DFT results

Task: estimate the r2SCAN with HSE06's shift result for a-Si0.474C0.231N0.295:H (22 at.% H, 2.728 g/cc) (remark: a learned potential made the glass; this method failed a lab check: refractive index).
Answer: index of refraction (n) for 633 nm light 2.384

Task: estimate the r2SCAN with HSE06's shift result for a-ITZO (In:Sn:Zn = 60:21:19) (remark: a learned potential made the glass).
Answer: index of refraction (n) for 633 nm light 2.128

Q: What does r2SCAN with HSE06's shift give for amorphous Si58Al30La12 oxide (remark: a learned potential made the glass)?
A: The index of refraction (n) for 633 nm light is 1.589.

Task: estimate the r2SCAN with HSE06's shift result for a-IGTO (In:Sn:Ga = 52:33:15) (remark: a learned potential made the glass).
Answer: index of refraction (n) for 633 nm light 2.092

Q: What does r2SCAN with HSE06's shift give for amorphous In86Zn14 oxide (remark: a learned potential made the glass)?
A: The index of refraction (n) for 633 nm light is 2.182.

Q: What does r2SCAN with HSE06's shift give for amorphous Si55P23La12Ca10 oxide (remark: a learned potential made the glass)?
A: The index of refraction (n) for 633 nm light is 1.574.

Task: estimate the r2SCAN with HSE06's shift result for amorphous Zn/Mg-doped In2O3 (15 cation % Zn and 6 cation % Mg) (remark: a learned potential made the glass).
Answer: index of refraction (n) for 633 nm light 2.136

Task: estimate the r2SCAN with HSE06's shift result for amorphous Zn66Al19Sn15 oxide (remark: a learned potential made the glass).
Answer: index of refraction (n) for 633 nm light 1.975

Q: What does r2SCAN with HSE06's shift give for amorphous Sn41Zn40In11Ga8 oxide (remark: a learned potential made the glass)?
A: The index of refraction (n) for 633 nm light is 2.071.

Task: estimate the r2SCAN with HSE06's shift result for a-In-Zn-Ge-O (cation ratio In:Zn:Ge = 53:37:10) (remark: a learned potential made the glass).
Answer: index of refraction (n) for 633 nm light 2.079

Task: estimate the r2SCAN with HSE06's shift result for amorphous In50Ga45Zn5 oxide (remark: a learned potential made the glass).
Answer: index of refraction (n) for 633 nm light 2.025

Q: What does r2SCAN with HSE06's shift give for a-ZTO (Zn:Sn = 52:48) (remark: a learned potential made the glass)?
A: The index of refraction (n) for 633 nm light is 2.076.